First-principles data

Crystal	Symmetry	System	Method	Remark	Formation energy [eV per atom]
Chevrel-phase Mo3S4	-	-	AM05	doubtful: it includes the strain energy of another functional's geometry	-0.76
Pd2BiTe	P-6m2	-	OFR2	-	-0.36
Ba2MnN3	P-1	-	DFT-PBEsol	doubtful	-0.89
Fe3Pb	P4mm	-	mBEEF	not the ground state; doubtful: it includes the strain energy of another functional's geometry	0.34
CaPt2Al	P4/mmm	-	DFT-PBEsol	-	-0.90
Co4Ga	I4/m	spin-polarized, FM	DFT-PBEsol	-	-0.08
Sc5FeAg4	P4/mmm	-	MS-B86bl	doubtful: it includes the strain energy of another functional's geometry	-0.28
Sr2ScCuO6	Fm-3m	-	vdW-DF	doubtful: it includes the strain energy of another functional's geometry	-2.31
RbNa2Cu3P2	R-3m	-	DFT-PBEsol	-	-0.32
SnSSe	Pmn2_1	-	MS0	doubtful: it includes the strain energy of another functional's geometry	-0.38
Eu2H3I	P-3m1	-	SevenNet-l3i5 (machine-learned potential)	-	-0.88
Ca2Ag5Al2	P4/mmm	-	DFT-PBEsol	-	-0.21